With r²SCAN, we obtain for tetragonal La2PSb (P4/mmm, no. 123) an energy of formation of -1.59 eV per atom.
Calculations on tetragonal Mo3GeSi2 (P4/mmm, no. 123) with TM (remark: doubtful: it includes the strain energy of another functional's geometry) yield an energy of formation of -0.17 eV per atom.
Calculations on cubic Ba2LaBiO6 (Fm-3m, no. 225) with r²SCAN+rVV10 yield an energy of formation of -2.64 eV per atom.
With r²SCAN, we obtain for Hf4Sn2Bi3Sb3 (Fmm2) an energy of formation of -0.24 eV per atom.